Simulation summary

ErRh3Si2 (Imma) / r2SCAN / L* (CIELAB colour) 78 / CIE 1976 a* coordinate -3 / colour coordinate b* 9 / C*ab 9
Ca3LaSn12 (P4/mmm) / r2SCAN / L* (CIELAB colour) 92 / CIE 1976 a* coordinate -2 / colour coordinate b* 5 / C*ab 5
La2RhCuAu (P21/m) / r2SCAN / L* (CIELAB colour) 77 / CIE 1976 a* coordinate 1 / colour coordinate b* 2 / C*ab 3
Mg3PdCu2 (P-3m1) / r2SCAN / L* (CIELAB colour) 88 / CIE 1976 a* coordinate -1 / colour coordinate b* 1 / C*ab 1